Computed values

With PBE, we obtain for orthorhombic ZnSnPAs (Pmm2, #25) (+1% uniaxial strain along [010]) a longest distance from As to its first shell of neighbours of 2.645 Å and a mean transverse strain of -0.246 %.
With PBE, we obtain for monoclinic InGa<sub>3</sub>As<sub>4</sub> (Cm, #8) (-0.8% biaxial strain in the (100) plane) a longest distance from As to its first shell of neighbours of 2.638 Å and a strain normal to the (100) plane of 0.344 %.
With PBEsol, we obtain for orthorhombic Al<sub>3</sub>Ga<sub>3</sub>N<sub>4</sub>As<sub>2</sub> (Amm2, #38) (at 10 GPa) a longest distance from As to its first shell of neighbours of 2.466 Å and a change in volume of -8.752 %.
Calculations on monoclinic In<sub>4</sub>As<sub>3</sub>Sb (Cm, #8) (+2% biaxial strain in the (001) plane) with PBEsol yield a longest distance from As to its first shell of neighbours of 2.707 Å and a strain normal to the (001) plane of -1.861 %.
With PBE, we obtain for orthorhombic Sc<sub>2</sub>Ta<sub>2</sub>GaAs (F222, #22) (+0.8% biaxial strain in the (010) plane) a longest distance from As to its first shell of neighbours of 2.810 Å and a strain normal to the (010) plane of -0.560 %.